Simulation summary

- Y₆As₂P₃Bi [C2]: r2SCAN DOS within ~0.4 eV of EF 0.105 states/eV per atom, formation energy referenced to the C2/m phases of Y₆As₅Bi and Y₆P₅Bi 4.708 meV/atom
- Zr₂PtNiGe₄ [Pm], neutral Ni antisite on the Ge site (Ni_Ge) (next to 3 Ge, 2 Ni, 1 Pt and 3 Zr), 32 atoms/cell: PBEsol DOS within ~0.4 eV of EF 0.477 states/eV per atom
- Sc₅Pd₂Au [I4/mcm], neutral Sc antisite on the Au site (Sc_Au), 32-atom supercell, referenced to the pure elements: r2SCAN E_form 2.4 eV
- K₄ZnSb₂(112̄0) slab [R3̄m], 5.9 Å thick film: MACE-MPA-0 (machine-learned potential) surface energy σ 0.2 J/m²
- Cu₃Zn(0001) slab [P6₃/mmc], 8.4 Å thick film: PBEsol vacuum work function 4.9 eV
- La₃Al₂O₇ [I4/mmm], Pb dopant on an Al site (Pb_Al), substituted fraction x = 1/8: PBEsol substitutional energy 7.4 eV
- Ag₂O₃ (disilver trioxide) [Fdd2], (110) slab, 12.1 Å thick film: r2SCAN surface energy σ 1.6 J/m²
- Ga₆Al₂As₃Sb₅ [Pm], neutral Sb antisite on the Al site (Sb_Al) (next to 3 As and 1 Sb), 32-atom supercell, referenced to the pure elements: SevenNet-0 (machine-learned potential) E_form 1.3 eV
- BaMg₉Al₃ [P1̄], neutral Mg self-interstitial (Mgᵢ), 26 atoms/cell: r2SCAN DOS within ~0.4 eV of EF 0.357 states/eV per atom
- YZnNiGe₂(100) slab [I4̄m2], 6.0 Å thick film: LDA vacuum work function 4.3 eV
- NpPd₂Ge₂(100) slab [I4/mmm], 8.2 Å thick film: HSE06 spin polarisation in the vicinity of the Fermi level 17.00 %
- ScBiS₂ [P1], neutral S vacancy (V_S) (site 4 of 4), 32-atom supercell, referenced to the pure elements: HSE06 (remark: doubtful: a reported test of magnetic order or of stability may not show what is said of it) E_form 3.3 eV
- NaRuBi₂O₆ [R3], neutral Bi vacancy (V_Bi) (site 1 of 2), 30 atoms/cell: SCAN DOS within ~0.4 eV of EF 0.491 states/eV per atom
- Sr₂RuFeO₆ [C2/m]: HSE06 calculated largest gap near EF 1.471 eV, calculated highest occupied to lowest unoccupied eigenvalue gap 1.471 eV, maximum local spin moment 4.179 μ_B
- La₂Cu₃Si [P6₃/mmc]: PET-MAD-S 1.6 (machine-learned potential) GH 32.17 GPa, VRH Young's modulus 84.57 GPa, elastic stiffness constant C11 115.3 GPa, elastic stiffness constant C12 64.27 GPa, elastic stiffness constant C13 52.19 GPa, elastic stiffness constant C33 115.9 GPa
- BaSrHfS4 [Cmmm]: PBEsol (remark: doubtful) direction-averaged hole mass mh (harmonic mean) 0.821 mₑ
- Y₈CuSe₇ [I4/mmm], Te dopant on a Se site (Te_Se) (site 2 of 2), substituted fraction x = 1/14: HSE06 DOS within ~0.4 eV of EF 0.391 states/eV per atom
- Pt₈AgAu [P2/m]: PET-OMat-S (machine-learned potential) K0 213 GPa
- FrInO₂(110) slab [I4̄2d], 6.7 Å thick film: HSE06 surface energy σ 0.7 J/m²
- cubic indium digermanate, Re dopant on a Ge site (Re_Ge), substituted fraction x = 1/8: HSE12s (remark: doubtful) calculated largest gap near EF 1.722 eV; vs measured: undoped In2Ge2O7 (C2/m): band gap 4.43 eV
- SrY₂F₈ [P4/mmm], O dopant on a F site (O_F), substituted fraction x = 1/24: PBEsol total spin moment per cell 1 μ_B, maximum local spin moment 0.848 μ_B
- Hg2ZnSTe2 [P3m1], (11-20) surface, 8.7 Å film: TASK valence band maximum below the vacuum level 5.5 eV
- TiCu4 [Pnma]: LDA calculated band gap 0.0 eV
- AgAlO₂ (silver aluminum oxide) [I4̄2d], (110) slab, 10.5 Å thick film: r2SCAN calculated band gap 1.4 eV; vs measured: bulk AgAlO2 (β, cristobalite type): band gap 2.83 eV